Compound  Symmetry  System  Theory  Remark  Result
Pd2AuSe3  P-3m1, #164  -  HISS  -  average DOS within approximately ±0.4 eV of the Fermi level 0.175 states/eV per atom
NbWO4  I4_1md, #109  neutral V_Nb, supercell of 36 atoms  PBEsol  -  average DOS within approximately ±0.4 eV of the Fermi level 0.348 states/eV per atom
Mo3Al2C  P4132  Na substituting for Mo, 1 in 12  MS0  doubtful: it includes the strain energy of another functional's geometry  ΔE_sub 2.05 eV
Co8Ga  I4/mmm, #139  Zn_Co (next to 11 Co and 1 Ga), 12.5% Zn doping  PBEsol  -  average DOS within approximately ±0.4 eV of the Fermi level 1.088 states/eV per atom; degree of spin polarisation around EF -57.65 %; net spin magnetic moment per cell 9.787 μB; largest single-site spin moment (m_max) 1.486 μB
La4Ni3Sb8  Fmm2, #42  Pb_Sb (site 3 of 3), substitution level 1/16  rev-vdW-DF2  doubtful: it includes the strain energy of another functional's geometry  ΔE_sub 1.03 eV
tantalum disulfide  R-3m, #166  Mg_Ta, substitution level 1/8  PBEsol  doubtful  average DOS within approximately ±0.4 eV of the Fermi level 0.363 states/eV per atom
Y2Ni4AuAs3  P-4m2  neutral Ni vacancy (site 2 of 3), 30-atom cell, from the pure elements  PBEsol  -  defect formation enthalpy ΔHf 0.83 eV
ordered Ga0.6Al0.4P  Imm2, #44  -  HSEsol  -  theoretical lowest direct bandgap 2.313 eV